Relaxed structures from a DFT study of the reaction B(CH3)3(g) → B(CH3)2* + CH3* (dissociative adsorption) at the two atoms of one dimer (bare Si and bare Si) on otherwise Cl-covered Si(001)-2×1

They can include metastable forms, forms that only their symmetry keeps from distorting, and reference structures, such as a clean host or a free molecule. Many lattices were held, and may come from another functional. Learned potentials proposed many of the starting structures, and made any amorphous part.

A slab (1 B, 3 C, 14 Cl, 41 H and 112 Si atoms), relaxed in r2SCAN+rVV10 with the first 64 atoms held:
171
Lattice="15.3748 0 0 0 15.3748 0 0 0 27.5" pbc="T T F"
H 1.922 0.789 6
H 5.766 0.789 6
H 9.609 0.789 6
H 13.453 0.789 6
H 1.922 3.055 6
H 5.766 3.055 6
H 9.609 3.055 6
H 13.453 3.055 6
H 1.922 4.633 6
H 5.766 4.633 6
H 9.609 4.633 6
H 13.453 4.633 6
H 1.922 6.899 6
H 5.766 6.899 6
H 9.609 6.899 6
H 13.453 6.899 6
H 1.922 8.476 6
H 5.766 8.476 6
H 9.609 8.476 6
H 13.453 8.476 6
H 1.922 10.742 6
H 5.766 10.742 6
H 9.609 10.742 6
H 13.453 10.742 6
H 1.922 12.32 6
H 5.766 12.32 6
H 9.609 12.32 6
H 13.453 12.32 6
H 1.922 14.586 6
H 5.766 14.586 6
H 9.609 14.586 6
H 13.453 14.586 6
Si 1.922 1.922 6.968
Si 5.766 1.922 6.968
Si 9.609 1.922 6.968
Si 13.453 1.922 6.968
Si 1.922 5.766 6.968
Si 5.766 5.766 6.968
Si 9.609 5.766 6.968
Si 13.453 5.766 6.968
Si 1.922 9.609 6.968
Si 5.766 9.609 6.968
Si 9.609 9.609 6.968
Si 13.453 9.609 6.968
Si 1.922 13.453 6.968
Si 5.766 13.453 6.968
Si 9.609 13.453 6.968
Si 13.453 13.453 6.968
Si 0 1.922 8.327
Si 3.844 1.922 8.327
Si 7.687 1.922 8.327
Si 11.531 1.922 8.327
Si 0 5.766 8.327
Si 3.844 5.766 8.327
Si 7.687 5.766 8.327
Si 11.531 5.766 8.327
Si 0 9.609 8.327
Si 3.844 9.609 8.327
Si 7.687 9.609 8.327
Si 11.531 9.609 8.327
Si 0 13.453 8.327
Si 3.844 13.453 8.327
Si 7.687 13.453 8.327
Si 11.531 13.453 8.327
Si 3.871 0 9.681
Si 7.652 0 9.68
Si 11.56 0 9.681
Si 15.343 0 9.683
Si 3.879 3.846 9.687
Si 7.654 3.844 9.681
Si 11.566 3.842 9.676
Si 15.345 3.844 9.684
Si 3.876 7.687 9.684
Si 7.652 7.687 9.687
Si 11.551 7.687 9.686
Si 15.343 7.687 9.684
Si 3.88 11.528 9.687
Si 7.654 11.531 9.681
Si 11.566 11.533 9.676
Si 15.346 11.53 9.684
Si 9.614 3.836 10.944
Si 9.614 11.539 10.944
Si 1.92 -0.001 10.961
Si 9.606 -0.001 10.954
Si 1.923 3.845 10.962
Si 1.922 7.687 10.96
Si 9.602 7.687 10.973
Si 1.924 11.529 10.961
Si 5.76 0 11.113
Si 13.45 0 11.114
Si 13.45 3.843 11.115
Si 5.77 3.854 11.128
Si 5.763 7.687 11.127
Si 13.445 7.687 11.111
Si 5.771 11.52 11.129
Si 13.451 11.531 11.115
Si 1.919 1.922 12.281
Si 9.602 1.92 12.269
Si 9.575 5.747 12.278
Si 1.922 5.766 12.283
Si 1.922 9.608 12.282
Si 9.574 9.627 12.278
Si 1.919 13.451 12.282
Si 9.603 13.454 12.27
Si 5.759 1.922 12.508
Si 13.448 1.922 12.511
Si 5.784 5.774 12.538
Si 13.447 5.77 12.51
Si 5.785 9.6 12.538
Si 13.447 9.604 12.51
Si 5.76 13.452 12.509
Si 13.448 13.452 12.512
Si 7.775 1.924 13.75
Si 0.088 1.92 13.759
Si 3.746 1.923 13.763
Si 11.427 1.918 13.751
Si 11.429 5.733 13.761
Si 0.088 5.765 13.759
Si 3.75 5.769 13.766
Si 7.799 5.836 13.808
Si 7.8 9.538 13.809
Si 0.088 9.609 13.758
Si 3.751 9.606 13.766
Si 11.429 9.641 13.761
Si 7.775 13.45 13.75
Si 0.088 13.452 13.759
Si 3.747 13.451 13.764
Si 11.428 13.456 13.752
Si 10.454 7.687 14.585
Si 0.706 -0.001 14.972
Si 3.125 0 14.973
Si 8.388 0 14.962
Si 10.804 0 14.967
Si 0.704 3.843 14.968
Si 3.123 3.845 14.974
Si 10.781 3.823 14.971
Si 8.361 3.857 14.958
Si 0.698 7.687 14.973
Si 3.118 7.687 14.979
Si 0.705 11.53 14.969
Si 3.123 11.528 14.975
Si 8.362 11.517 14.96
Si 10.782 11.55 14.972
Si 8.232 7.686 15.256
Cl 3.833 -0.001 16.905
Cl 7.687 0 16.896
Cl 11.499 0.001 16.904
Cl 3.81 3.838 16.914
Cl 7.639 3.811 16.887
Cl 11.537 3.803 16.89
Cl 15.362 3.844 16.898
Cl 3.827 7.688 16.912
Cl 15.328 7.687 16.896
Cl 3.807 11.532 16.916
Cl 15.368 11.523 16.901
Cl 7.642 11.563 16.889
Cl 11.542 11.565 16.889
Cl 15.364 15.369 16.901
H 11.583 6.759 17
H 11.595 8.568 17.003
C 11.411 7.663 17.597
H 9.62 5.463 18.241
H 9.626 9.877 18.21
H 12.23 7.656 18.335
B 10.047 7.67 18.397
C 9.435 6.319 18.892
C 9.437 9.029 18.872
H 8.368 6.37 19.125
H 8.369 8.985 19.105
H 9.942 6.08 19.841
H 9.944 9.28 19.818

A slab (1 B, 3 C, 14 Cl, 41 H and 112 Si atoms), relaxed in r2SCAN+rVV10 with the first 64 atoms held:
171
Lattice="15.3748 0 0 0 15.3748 0 0 0 27.5" pbc="T T F"
H 1.922 0.789 6
H 5.766 0.789 6
H 9.609 0.789 6
H 13.453 0.789 6
H 1.922 3.055 6
H 5.766 3.055 6
H 9.609 3.055 6
H 13.453 3.055 6
H 1.922 4.633 6
H 5.766 4.633 6
H 9.609 4.633 6
H 13.453 4.633 6
H 1.922 6.899 6
H 5.766 6.899 6
H 9.609 6.899 6
H 13.453 6.899 6
H 1.922 8.476 6
H 5.766 8.476 6
H 9.609 8.476 6
H 13.453 8.476 6
H 1.922 10.742 6
H 5.766 10.742 6
H 9.609 10.742 6
H 13.453 10.742 6
H 1.922 12.32 6
H 5.766 12.32 6
H 9.609 12.32 6
H 13.453 12.32 6
H 1.922 14.586 6
H 5.766 14.586 6
H 9.609 14.586 6
H 13.453 14.586 6
Si 1.922 1.922 6.968
Si 5.766 1.922 6.968
Si 9.609 1.922 6.968
Si 13.453 1.922 6.968
Si 1.922 5.766 6.968
Si 5.766 5.766 6.968
Si 9.609 5.766 6.968
Si 13.453 5.766 6.968
Si 1.922 9.609 6.968
Si 5.766 9.609 6.968
Si 9.609 9.609 6.968
Si 13.453 9.609 6.968
Si 1.922 13.453 6.968
Si 5.766 13.453 6.968
Si 9.609 13.453 6.968
Si 13.453 13.453 6.968
Si 0 1.922 8.327
Si 3.844 1.922 8.327
Si 7.687 1.922 8.327
Si 11.531 1.922 8.327
Si 0 5.766 8.327
Si 3.844 5.766 8.327
Si 7.687 5.766 8.327
Si 11.531 5.766 8.327
Si 0 9.609 8.327
Si 3.844 9.609 8.327
Si 7.687 9.609 8.327
Si 11.531 9.609 8.327
Si 0 13.453 8.327
Si 3.844 13.453 8.327
Si 7.687 13.453 8.327
Si 11.531 13.453 8.327
Si 3.872 0 9.68
Si 7.656 0 9.68
Si 11.566 0 9.676
Si 15.346 0 9.683
Si 3.877 3.846 9.686
Si 7.654 3.843 9.682
Si 11.557 3.844 9.681
Si 15.344 3.844 9.683
Si 3.877 7.687 9.686
Si 7.656 7.688 9.686
Si 11.553 7.687 9.687
Si 15.342 7.688 9.683
Si 3.88 11.528 9.686
Si 7.658 11.531 9.683
Si 11.558 11.53 9.681
Si 15.342 11.532 9.681
Si 9.615 -0.001 10.947
Si 1.923 0.001 10.962
Si 1.922 3.845 10.961
Si 9.603 3.847 10.959
Si 1.921 7.688 10.96
Si 9.602 7.686 10.973
Si 1.922 11.533 10.957
Si 9.608 11.522 10.962
Si 5.762 0 11.11
Si 13.454 -0.001 11.114
Si 13.449 3.844 11.11
Si 5.768 3.852 11.124
Si 5.768 7.685 11.126
Si 13.449 7.69 11.114
Si 5.773 11.52 11.126
Si 13.449 11.532 11.112
Si 1.923 1.923 12.283
Si 9.614 1.917 12.265
Si 1.921 5.767 12.284
Si 9.585 5.759 12.29
Si 1.92 9.613 12.276
Si 9.603 9.609 12.296
Si 1.922 13.453 12.282
Si 9.617 13.455 12.264
Si 5.762 1.922 12.507
Si 13.453 1.921 12.506
Si 5.783 5.771 12.536
Si 13.437 5.765 12.503
Si 5.789 9.598 12.536
Si 13.435 9.615 12.509
Si 5.76 13.453 12.505
Si 13.448 13.452 12.51
Si 7.784 1.915 13.738
Si 11.419 5.788 13.744
Si 0.08 9.619 13.746
Si 7.784 13.458 13.728
Si 0.09 1.924 13.758
Si 3.75 1.924 13.766
Si 11.439 1.916 13.753
Si 0.079 5.761 13.751
Si 3.753 5.771 13.766
Si 7.79 5.799 13.817
Si 3.753 9.616 13.754
Si 7.804 9.567 13.81
Si 11.426 9.588 13.772
Si 0.089 13.454 13.757
Si 3.75 13.456 13.766
Si 11.433 13.452 13.762
Si 8.411 3.827 14.95
Si 10.826 3.851 14.937
Si 0.696 7.692 14.942
Si 8.38 11.544 14.947
Si 0.703 0.001 14.969
Si 3.122 0.002 14.977
Si 10.808 0 14.97
Si 0.708 3.847 14.971
Si 3.128 3.849 14.973
Si 3.103 7.7 14.952
Si 10.852 7.679 15.033
Si 0.706 11.532 14.968
Si 3.124 11.532 14.971
Si 10.804 11.526 14.962
Si 8.392 15.372 14.955
Si 8.427 7.678 15.12
H 12.743 7.402 16.591
C 11.678 7.614 16.719
Cl 7.584 11.666 16.85
Cl 3.809 0.004 16.918
Cl 11.495 0.003 16.912
Cl 7.779 3.691 16.911
Cl -0.001 3.849 16.904
Cl 3.845 3.859 16.906
Cl 11.531 3.858 16.882
Cl 0.045 7.696 16.903
Cl 3.687 7.754 16.927
Cl -0.001 11.526 16.903
Cl 3.814 11.536 16.912
Cl 11.504 11.535 16.91
Cl 7.666 15.367 16.881
Cl 15.356 15.372 16.897
H 6.221 6.261 17.1
B 7.913 7.784 17.102
H 11.25 6.814 17.326
H 11.58 8.562 17.251
H 9.38 9.481 17.525
C 6.835 6.877 17.756
C 8.76 8.727 18.012
H 7.367 6.198 18.439
H 6.18 7.474 18.402
H 9.442 8.067 18.571
H 8.142 9.219 18.771

A slab (1 B, 3 C, 14 Cl, 41 H and 112 Si atoms), relaxed in r2SCAN+rVV10 with the first 64 atoms held:
171
Lattice="15.3748 0 0 0 15.3748 0 0 0 27.5" pbc="T T F"
H 1.922 0.789 6
H 5.766 0.789 6
H 9.609 0.789 6
H 13.453 0.789 6
H 1.922 3.055 6
H 5.766 3.055 6
H 9.609 3.055 6
H 13.453 3.055 6
H 1.922 4.633 6
H 5.766 4.633 6
H 9.609 4.633 6
H 13.453 4.633 6
H 1.922 6.899 6
H 5.766 6.899 6
H 9.609 6.899 6
H 13.453 6.899 6
H 1.922 8.476 6
H 5.766 8.476 6
H 9.609 8.476 6
H 13.453 8.476 6
H 1.922 10.742 6
H 5.766 10.742 6
H 9.609 10.742 6
H 13.453 10.742 6
H 1.922 12.32 6
H 5.766 12.32 6
H 9.609 12.32 6
H 13.453 12.32 6
H 1.922 14.586 6
H 5.766 14.586 6
H 9.609 14.586 6
H 13.453 14.586 6
Si 1.922 1.922 6.968
Si 5.766 1.922 6.968
Si 9.609 1.922 6.968
Si 13.453 1.922 6.968
Si 1.922 5.766 6.968
Si 5.766 5.766 6.968
Si 9.609 5.766 6.968
Si 13.453 5.766 6.968
Si 1.922 9.609 6.968
Si 5.766 9.609 6.968
Si 9.609 9.609 6.968
Si 13.453 9.609 6.968
Si 1.922 13.453 6.968
Si 5.766 13.453 6.968
Si 9.609 13.453 6.968
Si 13.453 13.453 6.968
Si 0 1.922 8.327
Si 3.844 1.922 8.327
Si 7.687 1.922 8.327
Si 11.531 1.922 8.327
Si 0 5.766 8.327
Si 3.844 5.766 8.327
Si 7.687 5.766 8.327
Si 11.531 5.766 8.327
Si 0 9.609 8.327
Si 3.844 9.609 8.327
Si 7.687 9.609 8.327
Si 11.531 9.609 8.327
Si 0 13.453 8.327
Si 3.844 13.453 8.327
Si 7.687 13.453 8.327
Si 11.531 13.453 8.327
Si 3.876 0 9.685
Si 7.659 0 9.684
Si 11.562 0 9.683
Si 15.346 0 9.682
Si 3.872 3.844 9.684
Si 7.65 3.841 9.676
Si 11.563 3.843 9.68
Si 15.338 3.846 9.687
Si 3.875 7.687 9.684
Si 7.667 7.687 9.687
Si 11.564 7.687 9.686
Si 15.342 7.687 9.684
Si 3.871 11.531 9.684
Si 7.649 11.535 9.674
Si 11.563 11.532 9.679
Si 15.34 11.53 9.686
Si 9.602 3.831 10.942
Si 9.602 11.544 10.938
Si 1.922 0 10.962
Si 9.611 -0.001 10.963
Si 1.919 3.844 10.962
Si 1.922 7.687 10.961
Si 9.617 7.684 10.975
Si 1.919 11.531 10.962
Si 5.768 0 11.119
Si 13.455 0 11.114
Si 5.765 3.842 11.117
Si 13.446 3.851 11.127
Si 5.772 7.686 11.114
Si 13.454 7.686 11.123
Si 5.765 11.532 11.115
Si 13.448 11.525 11.124
Si 1.922 1.922 12.283
Si 9.612 1.922 12.277
Si 9.639 5.741 12.278
Si 1.921 5.766 12.283
Si 1.921 9.609 12.283
Si 9.638 9.632 12.267
Si 1.922 13.453 12.283
Si 9.613 13.45 12.278
Si 5.767 1.923 12.517
Si 13.453 1.921 12.511
Si 5.767 5.768 12.515
Si 13.434 5.773 12.534
Si 5.765 9.607 12.511
Si 13.439 9.603 12.527
Si 5.767 13.451 12.517
Si 13.454 13.454 12.51
Si 0.092 1.922 13.763
Si 3.751 1.922 13.764
Si 7.787 1.922 13.761
Si 11.44 1.925 13.759
Si 7.785 5.724 13.767
Si 0.09 5.768 13.762
Si 3.75 5.765 13.764
Si 11.42 5.821 13.804
Si 0.091 9.606 13.762
Si 3.75 9.61 13.764
Si 7.786 9.649 13.756
Si 11.421 9.556 13.786
Si 0.093 13.452 13.763
Si 3.751 13.453 13.764
Si 7.786 13.45 13.763
Si 11.442 13.451 13.759
Si 8.767 7.689 14.542
Si 0.71 0 14.975
Si 3.129 0 14.976
Si 8.404 -0.001 14.971
Si 10.821 0 14.969
Si 0.71 3.846 14.974
Si 3.129 3.843 14.975
Si 8.435 3.824 14.99
Si 10.854 3.855 14.973
Si 0.711 7.687 14.978
Si 3.133 7.687 14.976
Si 0.71 11.529 14.973
Si 3.129 11.532 14.975
Si 8.441 11.543 14.981
Si 10.859 11.515 14.963
Si 10.97 7.697 15.197
Cl 0.007 0 16.909
Cl 3.833 0.001 16.909
Cl 0.012 3.845 16.909
Cl 3.832 3.844 16.909
Cl 7.69 3.833 16.908
Cl 11.568 3.825 16.907
Cl 3.87 7.688 16.9
Cl 15.358 7.685 16.903
Cl 0.012 11.53 16.909
Cl 3.833 11.532 16.908
Cl 7.714 11.503 16.908
Cl 11.565 11.507 16.898
Cl 7.699 15.371 16.904
Cl 11.519 15.371 16.905
H 9.743 5.96 17.847
H 12.279 6.632 18.349
H 8.399 7.044 18.31
H 12.536 8.394 18.449
H 9.576 9.742 18.402
C 9.398 6.689 18.585
C 11.975 7.547 18.863
B 10.433 7.825 18.9
C 9.905 9.237 19.323
H 9.267 6.117 19.517
H 10.643 9.894 19.792
H 12.318 7.468 19.907
H 9.009 9.189 19.952

A slab (1 B, 3 C, 14 Cl, 41 H and 112 Si atoms), relaxed in r2SCAN+rVV10 with the first 64 atoms held:
171
Lattice="15.3748 0 0 0 15.3748 0 0 0 27.5" pbc="T T F"
H 1.922 0.789 6
H 5.766 0.789 6
H 9.609 0.789 6
H 13.453 0.789 6
H 1.922 3.055 6
H 5.766 3.055 6
H 9.609 3.055 6
H 13.453 3.055 6
H 1.922 4.633 6
H 5.766 4.633 6
H 9.609 4.633 6
H 13.453 4.633 6
H 1.922 6.899 6
H 5.766 6.899 6
H 9.609 6.899 6
H 13.453 6.899 6
H 1.922 8.476 6
H 5.766 8.476 6
H 9.609 8.476 6
H 13.453 8.476 6
H 1.922 10.742 6
H 5.766 10.742 6
H 9.609 10.742 6
H 13.453 10.742 6
H 1.922 12.32 6
H 5.766 12.32 6
H 9.609 12.32 6
H 13.453 12.32 6
H 1.922 14.586 6
H 5.766 14.586 6
H 9.609 14.586 6
H 13.453 14.586 6
Si 1.922 1.922 6.968
Si 5.766 1.922 6.968
Si 9.609 1.922 6.968
Si 13.453 1.922 6.968
Si 1.922 5.766 6.968
Si 5.766 5.766 6.968
Si 9.609 5.766 6.968
Si 13.453 5.766 6.968
Si 1.922 9.609 6.968
Si 5.766 9.609 6.968
Si 9.609 9.609 6.968
Si 13.453 9.609 6.968
Si 1.922 13.453 6.968
Si 5.766 13.453 6.968
Si 9.609 13.453 6.968
Si 13.453 13.453 6.968
Si 0 1.922 8.327
Si 3.844 1.922 8.327
Si 7.687 1.922 8.327
Si 11.531 1.922 8.327
Si 0 5.766 8.327
Si 3.844 5.766 8.327
Si 7.687 5.766 8.327
Si 11.531 5.766 8.327
Si 0 9.609 8.327
Si 3.844 9.609 8.327
Si 7.687 9.609 8.327
Si 11.531 9.609 8.327
Si 0 13.453 8.327
Si 3.844 13.453 8.327
Si 7.687 13.453 8.327
Si 11.531 13.453 8.327
Si 3.871 0 9.682
Si 7.652 0 9.68
Si 11.559 0 9.681
Si 15.344 0 9.683
Si 3.88 3.846 9.687
Si 7.654 3.844 9.681
Si 11.567 3.842 9.676
Si 15.347 3.845 9.684
Si 3.878 7.687 9.685
Si 7.654 7.687 9.687
Si 11.552 7.687 9.686
Si 15.345 7.688 9.684
Si 3.88 11.529 9.687
Si 7.654 11.531 9.681
Si 11.567 11.533 9.676
Si 15.346 11.53 9.684
Si 9.614 3.835 10.943
Si 9.614 11.538 10.944
Si 1.92 0.002 10.962
Si 1.925 3.846 10.962
Si 1.923 7.689 10.961
Si 9.603 7.687 10.974
Si 1.925 11.532 10.962
Si 9.604 15.373 10.954
Si 5.761 0 11.115
Si 13.45 -0.001 11.113
Si 13.452 3.844 11.115
Si 5.771 3.854 11.129
Si 5.765 7.687 11.127
Si 13.446 7.688 11.111
Si 5.772 11.521 11.129
Si 13.452 11.531 11.115
Si 1.92 1.924 12.283
Si 9.6 1.92 12.267
Si 9.578 5.747 12.277
Si 1.925 5.768 12.284
Si 1.924 9.61 12.283
Si 9.577 9.627 12.278
Si 1.92 13.454 12.283
Si 9.601 13.453 12.269
Si 5.761 1.922 12.511
Si 13.449 1.922 12.509
Si 5.788 5.774 12.539
Si 13.451 5.77 12.511
Si 5.789 9.6 12.539
Si 13.451 9.604 12.511
Si 5.761 13.453 12.51
Si 13.45 13.452 12.511
Si 11.427 1.917 13.744
Si 11.428 13.456 13.748
Si 0.088 1.923 13.76
Si 3.748 1.924 13.766
Si 7.777 1.925 13.753
Si 11.432 5.733 13.76
Si 0.092 5.767 13.761
Si 3.754 5.769 13.766
Si 7.804 5.835 13.809
Si 7.804 9.538 13.811
Si 0.092 9.609 13.761
Si 3.754 9.607 13.764
Si 11.432 9.64 13.761
Si 7.777 13.447 13.754
Si 0.089 13.454 13.761
Si 3.748 13.454 13.765
Si 10.457 7.686 14.586
Si 0.706 0.001 14.972
Si 3.125 0.001 14.976
Si 8.39 -0.001 14.963
Si 10.807 0 14.963
Si 0.707 3.844 14.971
Si 3.125 3.847 14.976
Si 10.789 3.821 14.967
Si 8.368 3.858 14.963
Si 0.706 7.688 14.975
Si 3.127 7.688 14.979
Si 0.708 11.532 14.971
Si 3.127 11.53 14.973
Si 8.367 11.515 14.964
Si 10.787 11.551 14.97
Si 8.236 7.686 15.258
Cl 3.82 0.003 16.913
Cl 7.688 -0.001 16.897
Cl 11.515 0.003 16.896
Cl 15.37 0.005 16.904
Cl -0.001 3.847 16.904
Cl 3.809 3.845 16.917
Cl 7.653 3.824 16.894
Cl 11.57 3.788 16.875
H 11.684 6.787 16.948
Cl 3.848 7.691 16.909
Cl 15.341 7.688 16.9
Cl 3.825 11.537 16.909
Cl 7.663 11.547 16.9
Cl 15.37 11.53 16.903
Cl 11.554 11.579 16.883
H 11.682 8.596 16.975
C 11.508 7.682 17.559
H 9.793 5.445 18.236
H 9.733 9.878 18.247
H 12.334 7.669 18.29
B 10.159 7.666 18.379
C 9.569 6.304 18.871
C 9.537 9.011 18.881
H 8.495 6.334 19.072
H 8.466 8.953 19.092
H 10.051 6.091 19.839
H 10.023 9.234 19.845

A slab (1 B, 3 C, 14 Cl, 41 H and 112 Si atoms), relaxed in r2SCAN+rVV10 with the first 64 atoms held:
171
Lattice="15.3748 0 0 0 15.3748 0 0 0 27.5" pbc="T T F"
H 1.922 0.789 6
H 5.766 0.789 6
H 9.609 0.789 6
H 13.453 0.789 6
H 1.922 3.055 6
H 5.766 3.055 6
H 9.609 3.055 6
H 13.453 3.055 6
H 1.922 4.633 6
H 5.766 4.633 6
H 9.609 4.633 6
H 13.453 4.633 6
H 1.922 6.899 6
H 5.766 6.899 6
H 9.609 6.899 6
H 13.453 6.899 6
H 1.922 8.476 6
H 5.766 8.476 6
H 9.609 8.476 6
H 13.453 8.476 6
H 1.922 10.742 6
H 5.766 10.742 6
H 9.609 10.742 6
H 13.453 10.742 6
H 1.922 12.32 6
H 5.766 12.32 6
H 9.609 12.32 6
H 13.453 12.32 6
H 1.922 14.586 6
H 5.766 14.586 6
H 9.609 14.586 6
H 13.453 14.586 6
Si 1.922 1.922 6.968
Si 5.766 1.922 6.968
Si 9.609 1.922 6.968
Si 13.453 1.922 6.968
Si 1.922 5.766 6.968
Si 5.766 5.766 6.968
Si 9.609 5.766 6.968
Si 13.453 5.766 6.968
Si 1.922 9.609 6.968
Si 5.766 9.609 6.968
Si 9.609 9.609 6.968
Si 13.453 9.609 6.968
Si 1.922 13.453 6.968
Si 5.766 13.453 6.968
Si 9.609 13.453 6.968
Si 13.453 13.453 6.968
Si 0 1.922 8.327
Si 3.844 1.922 8.327
Si 7.687 1.922 8.327
Si 11.531 1.922 8.327
Si 0 5.766 8.327
Si 3.844 5.766 8.327
Si 7.687 5.766 8.327
Si 11.531 5.766 8.327
Si 0 9.609 8.327
Si 3.844 9.609 8.327
Si 7.687 9.609 8.327
Si 11.531 9.609 8.327
Si 0 13.453 8.327
Si 3.844 13.453 8.327
Si 7.687 13.453 8.327
Si 11.531 13.453 8.327
Si 3.873 0 9.682
Si 7.657 0 9.683
Si 11.56 0 9.684
Si 15.343 0 9.685
Si 3.879 3.845 9.686
Si 7.655 3.843 9.68
Si 11.569 3.841 9.675
Si 15.347 3.844 9.684
Si 3.876 7.687 9.685
Si 7.654 7.687 9.686
Si 11.551 7.687 9.687
Si 15.344 7.687 9.684
Si 3.88 11.529 9.686
Si 7.655 11.532 9.679
Si 11.569 11.534 9.674
Si 15.348 11.531 9.683
Si 9.616 3.832 10.941
Si 9.617 11.545 10.939
Si 1.921 -0.001 10.962
Si 9.609 0 10.963
Si 1.924 3.843 10.962
Si 1.922 7.686 10.962
Si 9.602 7.687 10.976
Si 1.925 11.529 10.962
Si 5.764 0 11.114
Si 13.45 0 11.119
Si 13.453 3.841 11.116
Si 5.771 3.851 11.126
Si 5.764 7.687 11.124
Si 13.446 7.687 11.112
Si 5.772 11.524 11.126
Si 13.454 11.534 11.115
Si 1.922 1.921 12.283
Si 9.608 1.924 12.276
Si 9.58 5.743 12.275
Si 1.924 5.764 12.283
Si 1.924 9.608 12.283
Si 9.581 9.634 12.27
Si 1.922 13.451 12.283
Si 9.607 13.452 12.278
Si 5.764 1.921 12.51
Si 13.451 1.923 12.517
Si 5.782 5.773 12.534
Si 13.453 5.767 12.51
Si 5.783 9.602 12.532
Si 13.456 9.607 12.508
Si 5.766 13.453 12.511
Si 13.453 13.452 12.516
Si 0.093 1.92 13.763
Si 3.751 1.922 13.764
Si 7.778 1.924 13.755
Si 11.433 1.924 13.763
Si 11.436 5.723 13.762
Si 0.092 5.764 13.761
Si 3.752 5.767 13.766
Si 7.798 5.82 13.799
Si 0.094 9.61 13.763
Si 3.754 9.605 13.764
Si 7.8 9.558 13.794
Si 11.437 9.649 13.755
Si 0.094 13.452 13.765
Si 3.752 13.452 13.761
Si 7.778 13.45 13.761
Si 11.434 13.452 13.761
Si 10.458 7.688 14.542
Si 0.714 0 14.977
Si 3.133 -0.001 14.973
Si 8.396 0.001 14.969
Si 10.813 0 14.969
Si 0.709 3.842 14.974
Si 3.128 3.844 14.975
Si 10.782 3.828 14.989
Si 8.364 3.855 14.967
Si 0.706 7.686 14.974
Si 3.126 7.686 14.978
Si 0.715 11.531 14.977
Si 3.134 11.528 14.972
Si 8.368 11.517 14.969
Si 10.787 11.545 14.98
Si 8.256 7.692 15.194
Cl 0.014 -0.001 16.912
Cl 7.697 0.006 16.904
Cl 11.522 0.001 16.901
Cl 0.007 3.843 16.908
Cl 3.812 3.838 16.916
Cl 7.644 3.83 16.898
Cl 11.512 3.854 16.913
Cl 3.842 7.684 16.908
Cl 15.349 7.685 16.901
Cl 0.017 11.53 16.913
Cl 3.844 11.533 16.903
Cl 7.673 11.52 16.908
Cl 11.52 11.511 16.905
Cl 3.84 15.371 16.905
H 9.371 5.875 18.005
H 6.871 6.778 18.232
H 6.699 8.547 18.391
H 9.71 9.681 18.38
H 10.753 6.888 18.514
C 9.715 6.615 18.732
C 7.196 7.658 18.795
B 8.749 7.835 18.926
C 9.351 9.226 19.317
H 9.741 6.085 19.698
H 8.644 9.938 19.75
H 6.799 7.548 19.817
H 10.237 9.154 19.956
